Simulation summary

At the B2GP-PLYP-D3(BJ)//ωB97X-D3(BJ) level, the gas-phase dissociative ionization e⁻ + TeO2Cl2 → TeOCl2 + O⁺ + 2 e⁻ (remark: not checked against measurements) shows a thermodynamic energy threshold E_thr at 0 K of 15.57 eV.
At the B2GP-PLYP-D3(BJ)//ωB97X-D3(BJ) level, gas-phase dissociative electron capture by [AlF3]2 to give AlF3 and the AlF3⁻ anion (remark: not checked against measurements) shows a thermodynamic energy threshold E_thr at 0 K of 1.18 eV.
According to PBE0-D3(BJ)//ωB97X-D3(BJ), the gas-phase electron–MoOCl2 collision process yielding the MoCl2⁺ fragment ion, a neutral O atom and 2 free electrons (remark: not checked against measurements) has a thermodynamic energy threshold E_thr at 0 K of 15.07 eV.
At the r2SCAN-D4//ωB97X-D3(BJ) level, the gas-phase electron-impact dissociative ionization CFI + e⁻ → F⁺ + CI + 2e⁻ shows a thermodynamic energy threshold E_thr at 0 K of 22.48 eV.
According to CCSD(T)//ωB97X-D3(BJ), dissociative ionization of gaseous Mo(CO)(NH3) to Mo(NH3)⁺ + CO + 2e⁻ by electron impact (remark: not checked against measurements) has a thermodynamic energy threshold E_thr at 0 K of 6.66 eV.
According to PBE0-D3(BJ)//ωB97X-D3(BJ), the gas-phase dissociative ionization e⁻ + Al(SiMe3)Cl2 → AlCl2⁺ + SiMe3 + 2 e⁻ (remark: not checked against measurements) has a thermodynamic energy threshold E_thr at 0 K of 10.93 eV.
According to r2SCAN-D4//ωB97X-D3(BJ), the gas-phase dissociative electron attachment e⁻ + Ta(NtBu)Cl3 → Ta(NtBu)Cl2 + Cl⁻ (remark: not checked against measurements) has a thermodynamic energy threshold E_thr at 0 K of 1.40 eV.
At the PBE0-D3(BJ)//ωB97X-D3(BJ) level, the gas-phase dissociative electron attachment e⁻ + Me2S → SMe + CH3⁻ (parent molecule: dimethyl sulfide) (remark: not checked against measurements) shows a thermodynamic energy threshold E_thr at 0 K of 3.11 eV.